C4H4I2HgN2 [C2/c, #15] by DFT-LDA => effective mass of electrons 0.52 mₑ
BaAg2SiSe2Te2 [Fmm2, #42] by r²SCAN => effective mass of electrons 0.18 mₑ
Sc2C3N6 [R-3c, #167], at 2.5 GPa by r²SCAN => effective mass of electrons 1.64 mₑ
thallium vanadium fluoride TlVF8 [Amm2, #38], -1% uniaxial strain along [001] by rSCAN => effective mass of electrons 0.59 mₑ